First-principles data

- V3Mo2Pd [P4/mmm]: DFT (PBEsol) min. optical phonon freq. at Γ (imag. as negative) 81.21 cm^-1
- Al$_2$InP$_2$As [I-4m2, #119]: DFT (PBEsol) min. optical phonon freq. at Γ (imag. as negative) 77.47 cm^-1
- TaSiP [P4/nmm, #129]: PET-OMat-S (machine-learned potential) min. optical phonon freq. at Γ (imag. as negative) 117.7 cm^-1
- hafnium vanadium phosphide (HfV$_2$P) [Cmcm, #63]: PET-OMat-S (machine-learned potential) min. optical phonon freq. at Γ (imag. as negative) 100.6 cm^-1
- Sr2YCu3O6 [P4/mmm]: MACE-MPA-0 (machine-learned potential) min. optical phonon freq. at Γ (imag. as negative) 49.29 cm^-1
- In3P2As [C2]: DFT (PBEsol) min. optical phonon freq. at Γ (imag. as negative) 56.87 cm^-1
- Pb3S2Se [P21/m]: PET-MAD-S 1.6 (machine-learned potential) min. optical phonon freq. at Γ (imag. as negative) 29.34 cm^-1
- CoNiCu2 [R3m]: DFT (PBEsol) min. optical phonon freq. at Γ (imag. as negative) 94.92 cm^-1
- MgAg2SiS4 [I-42m]: DFT (PBEsol) min. optical phonon freq. at Γ (imag. as negative) 50.72 cm^-1
- SrCo2GeN [Cmcm]: DFT (PBEsol) min. optical phonon freq. at Γ (imag. as negative) 126.4 cm^-1
- molybdenum zinc indium fluoride (MoZnInF$_6$) [P312, #149]: MACE-MPA-0 (machine-learned potential) min. optical phonon freq. at Γ (imag. as negative) 59.83 cm^-1
- Sc$_5$SiS$_4$ [I4/m, #87]: DFT (PBEsol) min. optical phonon freq. at Γ (imag. as negative) 138.3 cm^-1
- Hf$_5$CN$_4$ [I4/mmm, #139]: PET-OMAD-S (machine-learned potential) min. optical phonon freq. at Γ (imag. as negative) 86.90 cm^-1
- intermetallic RuIrCu [P4/nmm, #129]: DFT (PBEsol) min. optical phonon freq. at Γ (imag. as negative) 81.75 cm^-1
- intermetallic BaZnGa [Pnma, #62]: DFT (PBEsol) min. optical phonon freq. at Γ (imag. as negative) 50.45 cm^-1
- tantalum tungsten silicide (Ta$_2$W$_3$Si$_{10}$) [C2/m, #12]: PET-OMat-S (machine-learned potential) min. optical phonon freq. at Γ (imag. as negative) 112.6 cm^-1